crystal; symmetry; system; theory; result
BeHgS2; I-42d, No. 122; Ag-for-Be substitution, 1 in every 8 substituted; mBJ; "calculated max. energy gap near EF 1.661 eV; calculated electronic gap between occupied and empty levels 0.000 eV"
Mg15CuSi8; Cm, #8; -; PBEsol+D3(BJ); D(E) averaged from about 0.4 eV below to about 0.4 eV above EF 0.257 states/eV per atom
Hf2Ti3Si4; P21/c, #14; substitutional vanadium on the Hf site, 1 out of 8; DFT (r2SCAN); "a 6.756 Å; b 6.747 Å; c lattice constant 6.566 Å; average distance from the impurity site to the 7 nearest atoms 2.742 Å; atomic volume change ΔΩ/Ω0 -1.159 %"
fluorite-type PtAl2; Fm-3m; (311) surface, 14.2 Å film; hybrid DFT (HSE06); vacuum work function 4.35 eV
AuInSn; F-43m, #216; -; DFT (r2SCAN); a 6.632 Å
ZrTiSn; I4/mmm, #139; -; DFT (PBEsol); lowest q = 0 optical phonon frequency ν_opt (minus sign if imaginary) 87.18 1/cm
ordered TiIn0.5Al0.5(110) surface; P4/mmm, #123; 6.1-Å-thick slab; v2-sregTM; vacuum work function 4.17 eV
Y3RhGa3Si2; P-62m, #189; -; DFT (PBEsol); "elastic constant C33 196.7 GPa; elastic constant C44 95.87 GPa; Hill-averaged Poisson ratio 0.230; longitudinal sound velocity vl (polycrystalline) 5.643 km s⁻¹; shear sound speed (polycrystalline) 3.343 km s⁻¹; θD from elastic constants 415.7 K"